When titanium iron nitride (Ti3Fe3N) (Fd-3m, no. 227) (double counting: fixed, bands: r2scan, kelvin: 600) is calculated with r²SCAN+DMFT at 600 K with a fixed double counting, paramagnetic, the PM-state E_gap (DMFT) is 0.0 eV, the maximum single-axis long-lived local moment of the paramagnetic phase from DMFT is 0.75 μB and the largest DMFT instantaneous on-site magnetic moment (z component) is 1.92 μB. We ran DFT (r2SCAN) on a (101) slab of vanadium manganese boride (VMn4B3) (I4/mcm, no. 140) and found that its surface energy per unit area is 2.91 J/m^2. We ran r²SCAN+rVV10 on GeSb2Se5 (P2_1/m, no. 11) (spin polarization neglected) and found that its formation energy is -0.28 eV per atom. We ran DFT (r2SCAN) on rhodium boride (Rh3B2) (Pmn2_1, no. 31) (spin polarization neglected) and found that its ρ is 9.67 g cm⁻³, its energy of cohesion is 5.98 eV per atom and its density of states at the Fermi level is 0.635 per eV per atom. We ran hybrid DFT (HSE06) on magnesium vanadium oxide (Mg3VO4) (P2/c, no. 13) and found that its Young's modulus calculated with HSE06 is 303 GPa, its shear modulus (HSE06) is 126 GPa, its B (HSE06) is 172 GPa and its specific modulus is 73.4 GPa cm³/g. We ran DFT (r2SCAN) on Mn5Ir3 intermetallic (P-4m2, no. 115) and found that its magnetic moment per atom is 0.42 μB/atom. We ran DFT (r2SCAN) on Bi2O3 (P-421c) and found that its formation energy is -1.27 eV per atom. In the lab, Bi2O3 (P21/c) shows a formation enthalpy of -573.9 kJ/mol. We ran r²SCAN+U on iron molybdenum oxide (Fe4Mo3O14) (P4_2/mcm, no. 132) and found that its largest atomic magnetic moment is 3.92 μB, its magnetization is 0.00 T and its ferromagnetic stabilization energy relative to the lowest competing magnetic order is -149 meV per magnetic atom. We ran DFT (r2SCAN) on manganese gallium silicide (Mn2GaSi) (P-31m, no. 162) and found that its formation energy is -0.21 eV per atom. We ran hybrid DFT (HSE06) on Al3In2MnO12Sc2 (P-6m2, no. 187) and found that its theoretical VBM–CBM gap is 2.57 eV. When Ca3LaGaSb4 (P21/c) is calculated with r²SCAN+rVV10, the ρ is 4.87 g cm⁻³, the energy relative to competing phases is 20 meV per atom, the energy of cohesion is 3.88 eV per atom and the density of states at the Fermi level is 0.02 per eV per atom. We ran DFT (r2SCAN) on In4B (C2/m) and found that its magnetic moment per atom is 0.00 μB/atom. When CoSnSi2 (P21/m) is calculated with DFT (r2SCAN), the atomic volume is 16.7 Å3/atom. We ran DFT (r2SCAN) on BaRh2S6Si (P-1, no. 2) and found that its magnetic moment per atom is 0.00 μB/atom. We ran DFT (r2SCAN) on barium magnesium scandium nitride (BaMg2Sc2N4) (P4/m, no. 83) and found that its magnetic moment per atom is 0.00 μB/atom. We ran r²SCAN+rVV10 on gold gallium hafnium oxide (AuGaHfO3) (P2_1/c, no. 14) and found that its atomic volume is 13.2 Å3/atom.